Simulation summary

amorphous oxide with a metal composition of In:Ga:Zn = 1:1:2, Zn atom (bonded to 4 O; 2.77 Å from the defect) at an O vacancy holding two H (charge +2; as one H on metal and a hydroxyl; the missing O was bonded to 1 Ga and 2 Zn; nearest metals Ga at 1.9 Å, Zn at 2.0 Å, Zn at 2.5 Å, Ga at 3.3 Å and Zn at 3.4 Å) / r²SCAN (remark: not checked against measurements; a learned potential made the glass; without the cell's charged background, about 0.2 eV higher per unit of positive charge; with the core hole its sign may differ) / initial-state Zn 1s binding energy relative to the average for zinc in the defect-free film: 0.45 eV / ΔE_B(Zn 1s, initial state) with respect to the same site in the defect-free cell: 0.68 eV
Ga-Zn-O in the amorphous phase (Ga:Zn at. ratio 2:1), Zn atom (with a share of the trapped electrons; neighbours O at 2.02 and 2.14 Å; H at 1.75 Å; nearest metal Ga at 2.42 Å; 1.16 Å from the defect) at an O vacancy with one H 2.3 Å away (charge -1; as H on metal; the missing O was bonded to 2 Ga and 1 Zn; the metals nearest to the vacant site are Zn at 1.2 Å, Ga at 1.7 Å, Ga at 2.5 Å, Ga at 3.0 Å and Ga at 3.1 Å) / r²SCAN (remark: not checked against measurements; a learned potential made the glass; metals trap two of the electrons; without the cell's charged background, about 0.2 eV higher per unit of positive charge; with the core hole its sign may differ) / initial-state Zn 1s binding energy relative to the average for zinc in the defect-free film: 1.10 eV / ΔE_B(Zn 1s, initial state) with respect to the same site in the defect-free cell: 0.81 eV
In-Zn-O in the amorphous phase (In:Zn at. ratio 1:2), Zn atom (bonded to 4 O; 3.02 Å from the defect) at an O vacancy (charge +2; the missing O was bonded to 1 In and 3 Zn; nearest metals Zn at 2.5 Å, In at 2.8 Å, Zn at 2.9 Å, Zn at 3.0 Å and Zn at 3.1 Å) / r²SCAN (remark: not checked against measurements; a learned potential made the glass; without the cell's charged background, about 0.2 eV higher per unit of positive charge; with the core hole its sign may differ) / initial-state Zn 1s binding energy relative to the average for zinc in the defect-free film: -0.05 eV / ΔE_B(Zn 1s, initial state) with respect to the same site in the defect-free cell: 0.17 eV
amorphous oxide with a metal composition of In:Ga:Zn = 1:3:2, Zn atom (bonded to 5 O; 3.57 Å from the defect) at interstitial H (charge -1; as H on metal; nearest metals Zn at 1.6 Å, Ga at 1.9 Å, Ga at 2.7 Å, Zn at 2.7 Å and Zn at 3.6 Å) / r²SCAN (remark: not checked against measurements; a learned potential made the glass; usually not the lowest form at this charge; without the cell's charged background, about 0.2 eV higher per unit of positive charge; with the core hole its sign may differ) / initial-state Zn 1s binding energy relative to the average for zinc in the defect-free film: -0.33 eV / ΔE_B(Zn 1s, initial state) with respect to the same site in the defect-free cell: 0.00 eV